First-principles data

DFT (r2SCAN) run on CaSc2O4 in Fd-3m finished: E_f = -3.7 eV/atom
AM05 run on Li2SiSe3 in Imm2, No. 44 (remark: doubtful: it includes the strain energy of another functional's geometry) finished: E_f = -0.8 eV/atom